Calculated properties

compound	symmetry	theory	result
NbRu4Al3	P4/mmm	PET-OMAD-S (machine-learned potential)	V/N 13.7 Å³/atom
Hf4CoP	P4/mcc	r2SCAN	a-axis length 6.293 Å; lattice parameter c 5.369 Å; density 12.56 g/cc; mean nearest-neighbor separation 2.667 Å; shortest Hf–neighbor distance in the first coordination shell 2.664 Å; longest Hf bond length in the first coordination shell 3.435 Å
In3Al3S2Te4	Cm	MACE-MPA-0+D3(BJ) (machine-learned potential)	softest optical mode frequency at q = 0 (negative if unstable) 33.34 1/cm
CsGeI2Br	Pmmm	PBEsol+D3(BJ)	V/N 35.5 Å³/atom